Compound, System, Method, Remark, "Hubbard U of the defect level, U_eff, with q = -2 as the middle charge state [eV]"
near-interface V_Si at the polar faces of 4H-SiC under nitrided SiO2, "0.6 Å into the 4H-SiC from interface 1, the Si face, (0001), of 4H-SiC against nitrided SiO2, at a site bonded to 3 C + 1 N", TASK, one site in one model; a broken-symmetry spin state; the same calculation in HSE06 missed its lab check, 0.99